According to r2SCAN, a (100) slab of Fe-Co-Zn compound FeCo5Zn2 (I4/mmm, no. 139) (film 7.9 angstroms in thickness) has a magnetic moment per atom of 1.38 μB/atom.
At the HSEsol level, a (100) slab of Nb-Fe-Ni compound NbFeNi2 (I4/mmm, no. 139) (film 3.6 angstroms in thickness) shows a magnetic moment per atom of 0.70 μB/atom.
At the HSE06 level, the (11-20) surface of WCo (R-3m) (8.0 Å film) shows a magnetic moment per atom of 0.90 μB/atom.
At the r2SCAN level, a (001) slab of WTi3O8 (tungsten titanium oxide) (Immm, no. 71) (film 10.0 angstroms in thickness) shows a magnetic moment per atom of 0.11 μB/atom.
According to r2SCAN, the Ta-Mn-Al compound TaMn5Al4 (P4/mmm, no. 123) has a magnetic moment per atom of 1.46 μB/atom.
According to HSE06, Ba2CaRuO6 (barium calcium ruthenium oxide) (Fm-3m, no. 225) (remark: not the ground state) has a magnetic moment per atom of 0.20 μB/atom.
According to r2SCAN, a (11-20) slab of LaIrCoO6 (lanthanum iridium cobalt oxide) (P312, no. 149) (film 7.6 angstroms in thickness) (remark: doubtful: the run may have ended in a false, metastable or unconverged electronic or spin state) has a magnetic moment per atom of 0.33 μB/atom.
According to r2SCAN, a (100) slab of GdFe2B2 (gadolinium iron boride) (I4/mmm, no. 139) (film 7.2 angstroms in thickness) has a magnetic moment per atom of 2.07 μB/atom.
At the PBEsol level, Mn5Cr3Co4Ge4 (manganese chromium cobalt germanide) (P-43m, no. 215) (remark: doubtful) shows a magnetic moment per atom of 0.56 μB/atom.
At the PBEsol level, VIn3O6 (vanadium indium oxide) (R3, no. 146) shows a magnetic moment per atom of 0.19 μB/atom.
At the PBEsol level, the (010) surface of Cr2Ag2SbS6 (C2/m) (5.4 Å film) shows a magnetic moment per atom of 0.45 μB/atom.
According to PBEsol, Pd3Ni (I4/mmm) has a magnetic moment per atom of 0.44 μB/atom.
According to PBEsol, a (100) slab of Cu2InFeSe4 (copper indium iron selenide) (I-42m, no. 121) (film 8.5 angstroms in thickness) has a magnetic moment per atom of 0.40 μB/atom.
According to HSE06, η-trimanganese dinitride(110) surface (film 7.9 angstroms in thickness) (remark: not the ground state) has a magnetic moment per atom of 2.52 μB/atom.
At the PBEsol level, the U-Pd-Sn compound U2Pd2Sn (P4/mbm, no. 127) shows a magnetic moment per atom of 0.83 μB/atom.
According to LDA, the Ni-Au compound NiAu2 (C2/m, no. 12) has a magnetic moment per atom of 0.07 μB/atom.